First-principles data

## interstitial C at the Σ9 (221)[1-10] symmetric tilt grain boundary in fluorite CoSi2, 0.79 solute atoms per nm²
PBEsol results
remark: not checked against measurements
segregation energy relative to the equivalent site in bulk CoSi2 (negative if bound), most stable site: -0.82 eV